With DFT (LDA), we obtain for SrHOBr (P6₃mc) (cell parameters taken from SrHOCl) a mean high-frequency relative permittivity of 3.222, a direction-averaged n(0) of 1.795 and a refractive index difference ne − no of -0.015.

Calculations on YSbO₃ (R3m) with DFT (LDA) yield a mean high-frequency relative permittivity of 3.966, a direction-averaged n(0) of 1.991 and a refractive index difference ne − no of -0.081.

With DFT (LDA), we obtain for RbBrF₂ (P6₃/mmc) a mean high-frequency relative permittivity of 2.316, a direction-averaged n(0) of 1.522 and a refractive index difference ne − no of 0.197.

Calculations on Mg3NbSbO8 (R3m) with DFT (LDA) yield a mean high-frequency relative permittivity of 3.644, a direction-averaged n(0) of 1.909 and a refractive index difference ne − no of 0.057.

Calculations on TiRb₂Br₄Cl₂ (I4/mmm) with DFT (LDA) yield a mean high-frequency relative permittivity of 3.940 and a direction-averaged n(0) of 1.985.

With r2SCAN+D3(BJ), we obtain for K2SO3 (P-3m1) a mean high-frequency relative permittivity of 2.423, a direction-averaged n(0) of 1.557 and a refractive index difference ne − no of -0.036.

Calculations on Sr₂BaAs₂ (P3̄m1) with DFT-PBEsol yield a mean high-frequency relative permittivity of 7.698 and a direction-averaged n(0) of 2.775.

Calculations on Cd2Mg3ZnS6 (Cm) with DFT-PBEsol yield a mean high-frequency relative permittivity of 5.074 and a direction-averaged n(0) of 2.252.

Calculations on BiLaRb₂Te₄ (P2/m) with DFT-PBEsol yield a mean high-frequency relative permittivity of 8.180 and a direction-averaged n(0) of 2.860.

With DFT-r2SCAN, we obtain for GaNaGeS₄ (I4̄) a mean high-frequency relative permittivity of 4.506, a direction-averaged n(0) of 2.123 and a refractive index difference ne − no of -0.020.

With DFT (LDA), we obtain for HfHgCl₆ (R3̄) a mean high-frequency relative permittivity of 4.695, a direction-averaged n(0) of 2.167 and a refractive index difference ne − no of 0.086.

Calculations on AlGaInAs₃ (Cc) with DFT-r2SCAN (remark: doubtful) yield a mean high-frequency relative permittivity of 10.50 and a direction-averaged n(0) of 3.240.